At the r2SCAN level, the holmium cobalt phosphide Ho₂Co₁₂P₇ (P6̄, hexagonal) shows a mean Bader charge (Ho) of 1.63 e, a mean Bader charge (Co) of 0.12 e and a mean Bader charge (P) of -0.67 e.
According to r2SCAN+rVV10, Y₈Si₃Te₃S (R3̄m, rhombohedral) (remark: metallic, and in good metals electrons carry most of the heat) has a bulk over shear modulus of 1.55, a longitudinal sound speed of 5.00 km/s, a transverse sound speed of 2.95 km/s, a mean sound speed of 3.27 km/s, a Debye temperature of 321 K and a minimum lattice thermal conductivity of 0.66 W/(m K).
According to r2SCAN, the Mg-Zr-Ti compound MgZrTi₂ (P4mm, tetragonal) (remark: metallic, and in good metals electrons carry most of the heat) has an electronic thermal conductivity by Wiedemann Franz at 300 K of 11 W/(m K), a bulk over shear modulus of 1.83, a longitudinal sound speed of 5.58 km/s, a transverse sound speed of 3.13 km/s, a mean sound speed of 3.49 km/s, a Debye temperature of 383 K and a minimum lattice thermal conductivity of 0.89 W/(m K).
According to r2SCAN, the Pd-Au-In compound Pd₂Au₅In₄ (P2/m, monoclinic) has a mean Bader charge (Pd) of -0.49 e, a mean Bader charge (Au) of -0.43 e and a mean Bader charge (In) of 0.79 e.
At the r2SCAN level, the Er-Be compound ErBe₁₃ (Fm3̄c, cubic) shows an elastic constant (C11) of 313 GPa, an elastic constant (C12) of 16.3 GPa and an elastic constant (C44) of 124 GPa.
At the r2SCAN level, Zr3PdPt2ZnIn2 (Amm2) shows a reflectance (450 nm) of 52 %, a reflectance (550 nm) of 55 %, a reflectance (633 nm) of 57 % and a reflectance (650 nm) of 57 %.
According to r2SCAN+U, the indium vanadium oxide InV₂O₆ (C2, monoclinic) has a mean Bader charge (In) of 2.08 e, a mean Bader charge (V) of 2.31 e and a mean Bader charge (O) of -1.12 e.
According to r2SCAN, SrCa2Si6 (C2/m) has an interband ε2 (0.5 eV) of 0.54, an interband ε2 (0.75 eV) of 1.8, an interband ε2 (1 eV) of 3.3, an interband ε2 (1.25 eV) of 5.0, an interband ε2 (1.5 eV) of 6.8 and an interband ε2 (2 eV) of 14.
At the HSE06 level, the barium zinc platinum oxide Ba₃ZnPtO₆ (R3̄c, rhombohedral) shows a theoretical band gap of 4.32 eV.
At the r2SCAN+rVV10 shifted to the HSE06 gap level, the bismuth selenide Bi₂Se₃ (P2₁/m, monoclinic) shows a refractive index at 589 nm (at 25° from a) of 4.53, a refractive index at 589 nm (at 23° from c) of 5.33 and a refractive index at 589 nm (along b) of 5.58.
According to r2SCAN+U, Li₆CoFe(CO₃)₂(PO₄)₂ (Pm, monoclinic) has a mean Bader basin volume (Li) of 3.4 Å³, a mean Bader basin volume (Co) of 9.6 Å³, a mean Bader basin volume (Fe) of 9.8 Å³, a mean Bader basin volume (C) of 3.3 Å³, a mean Bader basin volume (P) of 2.7 Å³ and a mean Bader basin volume (O) of 15.1 Å³.
At the r2SCAN level, SnMoO4 (I41md) shows an electrons per atom (filled shells, Sn 5s) of 0.6, a band centre from the Fermi level (filled shells, Sn 5s) of -8.67 eV, an electrons per atom (filled shells, Sn 5p) of 0.9, a band centre from the Fermi level (filled shells, Sn 5p) of -6.47 eV, an electrons per atom (filled shells, Mo 4d) of 3.8 and a band centre from the Fermi level (filled shells, Mo 4d) of -4.00 eV.